DFT results

Crystal	Case	Functional	Remark	I 3d5/2 binding energy shift relative to I bonded to Si in gas-phase SiH₂I₂ [eV]
hydroxyl-covered hexagonal La₂O₃(0001) bearing 10.0 OH groups per square nanometer	I atom (in H2ISi; bonded to Si) of reacted SiH2I2 (split into H2ISi (on O) and I (on La)), adsorbed at a surface density of 0.83 × 10¹⁴ per cm²	PBEsol ΔSCF on r2SCAN+rVV10 geometries	not checked against measurements; one of several forms of this termination; the surface is metastable, as it has a lower form; other products may be lower; a little less sure, as it converged slowly	-2.78